Pt2CuB (P-3m1), on the lattice of Pt2AgB
functional: PBEsol
density of states N(E) averaged over approximately EF ± 0.2 eV: 0.274 states/eV per atom
avg. Fermi velocity vF: 6.345 10⁵ m/s
direction-averaged ωp: 4.992 eV
Drude ħω_p (ab-plane component): 4.594 eV
Drude ħω_p (c-axis component): 5.706 eV
bulk resistivity × MFP, directional mean: 14.26 10⁻¹⁶ Ω m²

Ta₂NbMo₃C₃ (P3m1, trigonal)
functional: r2SCAN
formation energy: -0.43 eV atom⁻¹

CdZn2S3 (Cc), at 8 GPa
functional: DD-r2SCANH
theoretical Eg: 3.70 eV

Pt₆CdAg₃ (Pm, monoclinic), (010) in-plane biaxial strain of +2.25%, no out-of-plane cell relaxation
functional: WC
density of states N(E) averaged over approximately EF ± 0.2 eV: 0.675 states/eV per atom

LiLuSTe (P3m1)
functional: PBEsol
remark: without LO-TO splitting
highest Γ-point phonon frequency: 390 cm⁻¹

Mg5SSe4 (Immm), +1.2% uniaxial strain along [010]
functional: r2SCAN
strain-induced change in total energy: 0.924 meV atom⁻¹
tension-positive uniaxial stress: 1.256 GPa

NaGeH3 (P21/m)
functional: SG4
static relative permittivity: 9.5

YTaGa (P4/nmm, tetragonal)
functional: PBEsol
B0: 95 GPa

BeZnO₂ (I4̄2d, tetragonal), (100)-plane biaxial strain: +0.5%
functional: HSE06
theoretical minimum direct band gap: 4.574 eV

LaAlF₆ (Fm3̄m, cubic)
functional: PET-MAD-S 1.6 (machine-learned potential)
atomic volume: 17.9 Å3/atom

ScLiS₂ (R3m, rhombohedral)
functional: r2SCAN
density: 2.428 g/cm³
mean distance to the closest neighbouring atom: 2.452 Å
cell parameter a: 3.706 Å
c: 20.01 Å
mean Li-site bond distance (CN = 4): 2.502 Å

CuAu₂AgIn (P3m1, trigonal)
functional: BEEF-vdW
atomic volume: 20.1 Å3/atom